Relaxed structures from a DFT study of the P vacancy at the In core of the perfect 60° dislocation in InP (F-43m)

They can include metastable forms and reference structures, such as a clean host or a free molecule. Learned potentials proposed many of the starting structures, and made any amorphous part.

The defect in the dipole's cell (In288P287, charge +3, net moment 2 μB), relaxed in r2SCAN:
575
Lattice="19.6787 -20.5315 -0.9592 23.5939 20.5315 0.4259 0 0 16.707" pbc="T T T"
In 19.068 -2.966 -0.058
P 16.721 -3.871 0.045
P 23.974 -3.814 -0.05
In 26.382 -2.94 -0.011
P 11.459 -0.737 0.049
P 21.728 -7.235 0.13
In 24.134 -6.381 0.108
P 21.502 -17.521 0.207
In 23.954 -16.642 0.2
P 24.127 -14.077 0.225
In 26.571 -13.251 0.235
P 26.639 -10.663 0.202
In 21.778 -9.8 0.204
In 29.072 -9.806 0.233
P 29.098 -7.188 0.163
In 16.913 -6.419 0.211
P 31.65 -3.646 0.241
In 16.777 -16.678 0.262
P 16.937 -14.125 0.331
In 19.33 -13.231 0.26
P 19.379 -10.672 0.261
In 31.546 -6.305 0.261
In 14.62 -9.872 0.393
P 14.563 -7.337 0.4
In 12.062 -3.182 0.433
In 34.283 -2.883 0.441
P 12.239 -10.728 0.531
In 9.82 -6.651 0.642
P 42.134 -0.453 0.578
In 37.427 0.44 0.605
P 34.939 -0.384 0.665
P 7.404 -7.343 0.758
P 9.788 -4.154 0.806
P 37.967 2.956 0.759
In 5.347 -2.93 0.922
In 33.399 4.043 0.923
In 35.84 7.283 0.886
P 31.051 3.122 1.018
P 33.423 6.551 0.992
P 6.036 -0.436 1.122
In 1.311 0.479 1.097
In 31.012 10.669 1.097
In 8.537 0.406 1.155
P 9.208 2.902 1.196
In 28.659 7.343 1.16
P 28.616 9.868 1.198
In 11.784 3.642 1.307
In 26.437 3.895 1.338
P 11.767 6.273 1.275
P 26.304 6.437 1.293
In 14.188 7.221 1.334
P 14.209 9.832 1.275
P 21.483 9.826 1.344
In 16.648 10.678 1.335
In 23.878 10.711 1.306
P 16.733 13.259 1.34
P 23.947 13.266 1.345
In 26.341 14.16 1.294
P 19.112 6.401 1.387
In 21.516 7.267 1.369
In 19.179 14.102 1.372
P 19.41 16.662 1.442
P 26.54 16.711 1.39
In 21.864 17.56 1.437
P 14.922 -0.534 1.519
P 16.858 2.968 1.458
P 24.104 2.968 1.455
In 19.267 3.841 1.477
In 17.284 0.423 1.639
P 22.218 -0.444 1.708
P 29.315 -0.444 1.732
In 24.6 0.447 1.667
P 20.3 -3.834 2.048
In 22.684 -2.972 2.012
P 27.689 -3.81 2.096
In 15.516 -3.004 2.114
In 31.415 0.83 2.083
P 25.376 -7.24 2.205
In 20.499 -6.389 2.212
In 27.797 -6.386 2.235
In 30.117 -2.886 2.199
P 17.915 -17.561 2.34
In 20.333 -16.649 2.299
P 20.51 -14.091 2.342
In 22.925 -13.223 2.313
P 22.985 -10.657 2.294
P 30.275 -10.718 2.336
In 25.406 -9.816 2.284
P 18.119 -7.263 2.298
In 15.799 -13.238 2.432
In 18.19 -9.815 2.354
P 32.754 -7.188 2.364
P 15.811 -10.699 2.47
In 13.371 -6.521 2.5
In 35.223 -6.393 2.472
P 13.244 -3.992 2.499
P 35.419 -3.817 2.537
In 11.047 -9.927 2.636
In 37.93 -2.984 2.579
P 11.017 -7.415 2.712
P 38.546 -0.473 2.684
In 41.002 0.442 2.669
In 34.054 0.688 2.837
In 6.278 -6.453 2.865
In 8.756 -3.21 2.923
In 36.929 3.922 2.865
P 6.358 -3.912 2.992
P 34.533 3.172 2.993
P 37.006 6.448 2.959
In 29.908 4.028 3.131
In 32.252 7.367 3.096
P 2.447 -0.417 3.181
In 4.904 0.484 3.208
P 5.466 3.008 3.246
P 29.865 6.539 3.232
P 32.215 9.88 3.171
P 9.516 -0.754 3.265
In 7.971 3.807 3.278
P 8.096 6.387 3.289
In 10.556 7.198 3.349
In 27.442 10.726 3.297
P 13.14 2.888 3.424
P 27.632 3.009 3.428
P 15.451 6.39 3.439
In 25.107 7.298 3.382
P 17.862 9.821 3.428
P 25.062 9.845 3.383
In 13.01 10.726 3.36
In 20.282 10.68 3.433
P 27.476 13.265 3.366
In 22.778 14.132 3.439
In 13.643 0.358 3.513
In 15.572 3.815 3.517
In 22.894 3.852 3.532
P 22.732 6.405 3.454
In 17.877 7.25 3.467
P 20.365 13.243 3.457
P 23.009 16.686 3.518
In 25.427 17.6 3.49
P 20.516 2.974 3.578
P 25.757 -0.473 3.827
P 18.562 -0.446 3.761
In 20.946 0.437 3.76
In 28.068 0.501 3.757
P 23.937 -3.844 4.129
In 19.068 -2.964 4.116
In 26.345 -2.987 4.137
P 16.721 -3.868 4.221
P 11.459 -0.732 4.229
P 21.714 -7.249 4.308
P 29.094 -7.188 4.336
In 24.118 -6.405 4.281
P 31.588 -3.569 4.315
P 21.5 -17.52 4.382
In 16.794 -16.676 4.442
In 23.953 -16.643 4.376
P 24.125 -14.079 4.401
In 26.57 -13.252 4.413
In 19.335 -13.233 4.439
P 19.376 -10.676 4.439
P 26.639 -10.666 4.378
In 21.774 -9.811 4.382
In 29.072 -9.801 4.411
In 16.916 -6.415 4.386
In 31.52 -6.225 4.404
P 16.944 -14.123 4.511
In 14.627 -9.863 4.57
P 14.565 -7.329 4.577
In 12.064 -3.177 4.611
In 34.22 -2.885 4.605
P 12.245 -10.714 4.709
In 9.822 -6.647 4.82
P 42.136 -0.451 4.751
In 37.48 0.443 4.795
P 7.405 -7.337 4.936
P 35.01 -0.412 4.876
P 37.987 2.964 4.94
P 9.791 -4.15 4.984
In 5.349 -2.931 5.099
In 33.437 4.07 5.109
In 35.854 7.3 5.063
P 31.077 3.186 5.226
P 33.435 6.575 5.171
P 6.035 -0.437 5.299
In 8.539 0.404 5.335
In 1.312 0.48 5.272
In 28.657 7.352 5.331
In 31.013 10.676 5.275
P 9.208 2.901 5.373
P 28.615 9.876 5.372
In 11.784 3.641 5.485
In 26.437 3.896 5.499
P 11.767 6.272 5.452
P 26.303 6.437 5.464
In 14.188 7.218 5.516
In 21.515 7.266 5.537
P 14.212 9.827 5.462
P 21.484 9.825 5.517
In 16.65 10.677 5.514
In 23.877 10.718 5.471
P 16.735 13.257 5.523
P 23.948 13.271 5.518
In 26.344 14.157 5.468
P 16.858 2.967 5.633
P 24.1 2.97 5.632
In 19.267 3.839 5.646
P 19.112 6.4 5.561
In 19.18 14.102 5.551
P 19.412 16.663 5.622
P 26.542 16.71 5.566
In 21.865 17.561 5.616
P 14.926 -0.533 5.693
In 17.289 0.423 5.808
P 22.158 -0.458 5.9
P 29.328 -0.417 5.886
In 24.517 0.441 5.87
P 20.284 -3.843 6.227
In 22.666 -2.983 6.187
In 31.431 0.869 6.188
P 27.684 -3.799 6.26
In 15.519 -3.003 6.292
In 30.122 -2.888 6.33
P 25.375 -7.24 6.38
In 20.492 -6.397 6.39
In 27.795 -6.378 6.402
P 17.924 -17.56 6.523
In 20.34 -16.648 6.479
P 20.513 -14.091 6.522
In 22.928 -13.223 6.491
P 22.987 -10.658 6.472
P 30.275 -10.716 6.512
In 18.188 -9.818 6.532
In 25.408 -9.816 6.459
P 18.113 -7.267 6.477
P 32.733 -7.154 6.512
In 15.802 -13.238 6.61
P 15.81 -10.699 6.647
In 35.209 -6.385 6.644
In 13.373 -6.515 6.679
P 13.246 -3.986 6.678
P 35.399 -3.81 6.696
In 11.051 -9.92 6.814
In 37.918 -2.985 6.751
P 11.02 -7.409 6.89
P 38.575 -0.481 6.873
In 41.022 0.443 6.852
In 6.28 -6.45 7.044
In 34.054 0.687 6.999
In 36.94 3.924 7.045
In 8.759 -3.206 7.102
P 37.008 6.449 7.136
P 6.361 -3.909 7.169
P 34.545 3.17 7.176
In 29.908 4.067 7.323
In 32.258 7.378 7.275
P 32.217 9.89 7.349
P 9.521 -0.752 7.446
P 2.442 -0.415 7.36
In 4.901 0.484 7.385
P 5.464 3.008 7.423
P 29.864 6.57 7.412
In 7.97 3.807 7.455
P 8.096 6.387 7.466
In 10.556 7.199 7.526
In 25.094 7.325 7.536
In 27.446 10.727 7.476
In 13.001 10.753 7.529
P 27.478 13.266 7.544
P 13.141 2.885 7.6
P 27.63 3.04 7.601
P 15.454 6.387 7.618
P 22.728 6.412 7.627
In 17.88 7.249 7.644
P 17.865 9.82 7.606
P 25.059 9.865 7.551
In 20.285 10.68 7.608
P 20.367 13.243 7.635
In 22.781 14.129 7.617
In 13.64 0.351 7.687
In 15.573 3.812 7.695
In 22.879 3.86 7.697
P 23.011 16.685 7.696
In 25.428 17.6 7.665
P 20.506 2.976 7.755
P 18.538 -0.453 7.946
In 20.911 0.439 7.946
In 28.063 0.531 7.887
P 25.755 -0.458 8.005
P 23.933 -3.841 8.303
In 19.068 -2.969 8.299
In 26.337 -2.979 8.293
P 16.721 -3.87 8.402
P 11.458 -0.72 8.43
P 21.714 -7.248 8.485
P 29.093 -7.184 8.506
In 24.119 -6.405 8.454
P 31.577 -3.547 8.488
P 21.501 -17.521 8.563
In 16.795 -16.676 8.622
In 23.954 -16.643 8.555
P 24.127 -14.079 8.58
In 26.571 -13.251 8.59
In 19.334 -13.233 8.617
P 19.375 -10.676 8.617
P 26.639 -10.665 8.556
In 21.774 -9.811 8.558
In 29.073 -9.799 8.585
In 16.915 -6.417 8.566
In 31.515 -6.212 8.569
P 16.942 -14.123 8.69
In 14.627 -9.864 8.747
P 14.564 -7.331 8.755
In 12.065 -3.167 8.79
In 34.22 -2.885 8.775
P 12.245 -10.715 8.887
P 42.131 -0.451 8.943
In 9.824 -6.645 8.999
P 35.019 -0.419 9.032
In 37.486 0.442 8.967
P 7.407 -7.335 9.115
P 37.989 2.963 9.122
P 9.794 -4.148 9.161
In 35.853 7.299 9.239
In 5.348 -2.929 9.275
In 33.437 4.07 9.285
P 33.435 6.575 9.349
P 31.067 3.209 9.412
P 6.034 -0.435 9.476
In 8.537 0.406 9.508
In 1.309 0.479 9.456
In 28.665 7.358 9.52
In 31.016 10.678 9.456
P 9.208 2.903 9.55
In 26.388 3.984 9.617
P 11.768 6.274 9.629
P 26.287 6.503 9.627
P 14.209 9.838 9.628
P 28.618 9.881 9.556
In 26.344 14.159 9.644
In 11.785 3.641 9.66
P 19.115 6.4 9.74
In 14.188 7.225 9.689
In 21.517 7.268 9.716
P 21.485 9.826 9.695
In 16.649 10.681 9.688
In 23.88 10.712 9.654
P 16.731 13.263 9.693
P 23.95 13.266 9.697
In 19.178 14.103 9.726
P 26.542 16.711 9.742
P 16.857 2.966 9.813
P 24.088 2.984 9.802
In 19.265 3.84 9.828
P 19.406 16.665 9.794
In 21.862 17.561 9.791
P 14.922 -0.535 9.875
In 17.283 0.422 9.996
In 24.48 0.454 10.026
P 22.141 -0.464 10.082
P 29.329 -0.397 10.062
P 20.296 -3.841 10.41
P 27.677 -3.805 10.42
In 22.683 -2.985 10.374
In 31.435 0.9 10.373
In 15.516 -3.004 10.472
In 30.098 -2.902 10.501
P 22.987 -10.656 10.649
In 25.407 -9.814 10.635
P 25.375 -7.236 10.557
In 20.496 -6.396 10.569
In 27.797 -6.388 10.572
P 17.917 -17.562 10.706
In 20.335 -16.649 10.658
P 20.512 -14.091 10.701
In 22.926 -13.222 10.669
P 30.275 -10.709 10.689
In 18.187 -9.819 10.711
P 18.115 -7.267 10.656
P 32.741 -7.15 10.673
In 15.795 -13.242 10.789
P 15.808 -10.703 10.825
In 35.218 -6.381 10.82
In 13.372 -6.519 10.857
P 13.244 -3.991 10.855
P 35.401 -3.805 10.87
In 37.92 -2.981 10.926
In 11.051 -9.926 10.993
In 40.997 0.442 11.04
P 11.019 -7.414 11.069
P 38.538 -0.472 11.072
In 34.054 0.668 11.142
In 6.279 -6.449 11.221
In 36.926 3.918 11.223
P 6.359 -3.909 11.346
In 8.757 -3.207 11.277
P 34.534 3.15 11.349
P 37 6.442 11.314
P 2.446 -0.417 11.538
In 29.944 4.063 11.54
In 32.26 7.373 11.458
P 32.218 9.884 11.53
P 9.516 -0.752 11.621
In 4.903 0.485 11.562
P 5.466 3.009 11.601
In 7.972 3.81 11.632
P 8.097 6.391 11.645
P 29.867 6.567 11.606
In 27.794 0.769 11.66
P 27.576 3.229 11.749
In 10.557 7.203 11.703
In 25.097 7.313 11.743
P 25.06 9.856 11.738
In 27.442 10.733 11.655
In 13.004 10.751 11.702
P 27.476 13.271 11.721
P 13.141 2.887 11.777
P 15.454 6.39 11.791
P 22.726 6.414 11.809
In 17.88 7.251 11.82
P 17.865 9.822 11.78
In 20.285 10.679 11.786
P 20.366 13.242 11.809
In 22.78 14.128 11.793
In 25.427 17.599 11.842
In 13.64 0.356 11.867
P 20.509 2.977 11.935
In 15.573 3.815 11.872
In 22.881 3.866 11.883
P 23.01 16.683 11.87
P 18.548 -0.451 12.128
In 20.924 0.443 12.147
P 25.732 -0.459 12.203
P 23.976 -3.817 12.495
In 19.066 -2.97 12.476
In 26.396 -2.968 12.472
In 24.133 -6.385 12.634
P 16.719 -3.876 12.578
P 31.605 -3.54 12.644
P 11.456 -0.729 12.594
P 21.503 -17.52 12.74
In 23.955 -16.64 12.732
P 26.641 -10.657 12.733
In 21.779 -9.802 12.736
P 21.728 -7.237 12.664
P 29.096 -7.172 12.685
In 16.909 -6.425 12.743
In 31.533 -6.252 12.743
In 16.782 -16.679 12.802
P 24.128 -14.075 12.757
In 19.332 -13.232 12.795
In 26.572 -13.247 12.768
P 19.38 -10.673 12.795
In 29.074 -9.797 12.766
P 16.938 -14.126 12.867
In 14.61 -9.885 12.925
P 14.558 -7.347 12.931
In 12.063 -3.175 12.966
In 34.253 -2.872 12.957
P 12.228 -10.753 13.063
P 42.135 -0.454 13.114
In 9.821 -6.646 13.175
P 34.921 -0.387 13.243
In 37.419 0.444 13.167
P 7.405 -7.335 13.292
P 9.79 -4.15 13.337
P 37.972 2.956 13.3
In 35.813 7.252 13.416
In 5.347 -2.93 13.452
In 33.347 3.957 13.458
P 33.396 6.483 13.521
In 1.311 0.48 13.63
P 31.006 2.954 13.58
In 31.013 10.678 13.632
P 6.034 -0.436 13.653
In 8.535 0.407 13.685
P 9.208 2.902 13.727
In 28.656 7.368 13.703
P 28.613 9.888 13.733
In 11.784 3.642 13.836
P 11.769 6.273 13.805
P 26.296 6.468 13.829
P 14.211 9.834 13.801
In 23.879 10.712 13.835
In 26.342 14.159 13.823
In 26.397 3.936 13.922
P 19.113 6.401 13.918
In 14.189 7.223 13.864
In 21.516 7.268 13.9
P 21.484 9.826 13.873
In 16.65 10.68 13.864
P 16.733 13.261 13.869
P 23.948 13.266 13.875
In 19.18 14.101 13.901
P 26.54 16.71 13.919
P 16.858 2.968 13.989
P 24.079 2.982 13.99
In 19.268 3.841 14.009
P 19.41 16.662 13.967
In 21.864 17.558 13.967
P 14.921 -0.535 14.051
In 17.282 0.423 14.172
P 22.184 -0.447 14.267
In 24.539 0.472 14.284
P 20.3 -3.837 14.582
P 27.77 -3.698 14.633
In 15.515 -3.005 14.647
In 22.684 -2.971 14.552
P 25.406 -7.198 14.737
In 20.496 -6.393 14.744
In 20.338 -16.644 14.832
In 22.933 -13.21 14.845
P 23.001 -10.639 14.826
In 25.424 -9.789 14.815
P 18.115 -7.27 14.83
In 27.833 -6.345 14.763
In 30.302 -3.245 14.802
P 17.92 -17.561 14.877
P 20.518 -14.085 14.876
P 30.277 -10.715 14.865
In 18.18 -9.824 14.885
P 32.741 -7.164 14.862
In 30.956 0.683 14.921
In 15.775 -13.258 14.962
P 15.801 -10.715 15.001
In 13.37 -6.524 15.03
In 35.218 -6.389 14.997
P 13.245 -3.994 15.03
P 35.412 -3.813 15.049
In 37.93 -2.987 15.103
In 11.046 -9.931 15.166
P 11.017 -7.419 15.243
P 38.547 -0.477 15.229
In 41.003 0.442 15.205
In 33.812 0.632 15.334
In 6.277 -6.451 15.398
In 36.876 3.881 15.393
P 6.357 -3.91 15.523
In 8.755 -3.21 15.454
P 34.471 3.094 15.527
P 36.978 6.413 15.489
In 29.891 4.042 15.635
In 32.259 7.359 15.619
P 2.446 -0.417 15.713
In 4.903 0.485 15.739
P 32.216 9.872 15.699
P 9.515 -0.754 15.796
P 5.466 3.008 15.777
In 7.971 3.808 15.808
P 8.097 6.389 15.82
P 29.869 6.545 15.762
In 27.44 10.732 15.836
In 10.557 7.199 15.879
In 25.102 7.309 15.927
P 25.059 9.853 15.918
In 13.008 10.741 15.877
P 27.474 13.269 15.9
In 13.643 0.359 16.045
P 13.141 2.889 15.954
P 27.616 3.023 15.961
In 15.574 3.816 16.048
P 15.453 6.39 15.968
P 22.728 6.413 15.99
In 17.879 7.251 15.998
P 17.863 9.822 15.957
In 20.283 10.679 15.964
P 20.366 13.242 15.987
In 22.78 14.127 15.971
P 23.01 16.682 16.048
In 25.427 17.599 16.019
In 28.297 0.513 16.138
P 20.51 2.976 16.114
In 22.884 3.863 16.076
P 18.551 -0.449 16.301
P 25.924 -0.414 16.317
In 20.928 0.439 16.317
